Calculated properties

freestanding (001)-oriented ZrO2 thin film 6 cation layers thick, cut from the ferroelectric orthorhombic Pca2_1 phase, c as the polar axis, 1×2 supercell of area 53 Å², positive and negative faces capped with 2 OH⁻ and 2 H⁺ respectively, 1 Zr replaced by Hf in the cation layer nearest the positive face by r2SCAN+rVV10 (remark: not checked against measurements) => solution energy (taking up monoclinic HfO2 and giving off monoclinic ZrO2) 0.033 eV per Hf